Simulation summary

HSEsol run on tetragonal Cu2BeSiTe4 (#121) finished: calculated Eg^dir = 1.12 eV, theoretical density = 5.73 g/cm³, energy relative to competing phases = 16 meV per atom
DFT-HSE06 run on tetragonal GaGe2Sb (#122), temperature: 300 finished: 4ph share of the total scattering rate of heat-carrying phonons at 300 K (HSE06 phonon BTE) = 9.3 %, Λ50 at 300 K (phonon BTE, HSE06) = 226.1 nm
rev-vdW-DF2 run on hexagonal BS (#194) finished: magnetization M = 0.00 μB/atom
GW (G0W0@HSE06) run on RuAs12O20 (I23), start: HSE06 finished: calculated Eg = 2.72 eV
HSEsol run on tetragonal ordered MgSe0.8S0.2 (#119) finished: calculated Eg^dir = 3.63 eV, calculated electronic band gap Eg with SOC included = 3.50 eV, theoretical density = 3.10 g/cm³, energy relative to competing phases = 41 meV per atom
r2SCAN, at 300 K with vibrations run on cubic La-Fe-Sn compound La6FeSn2 (#225) finished: phonon-corrected volume V at 300 K from the r2SCAN meta-GGA = 31.28 Å³/atom
DFT-r2SCAN run on hexagonal hafnium indium nitride Hf2InN (10-10) surface (#194) finished: γ_surf = 1.52 J/m²
DFT-r2SCAN run on rhombohedral lanthanum carbide La2C (#166) finished: enthalpy of formation = -0.22 eV per atom